{"compound": "hexagonal KZr2O2N", "space_group": "P6_3mc", "method": "GGA-PBEsol", "net spin moment [μB/atom]": 0.00}